[DFT (r2SCAN)] MgPd₈Pt₂ (space group C2/m, no. 12): magnetization M = 0.12 μB per atom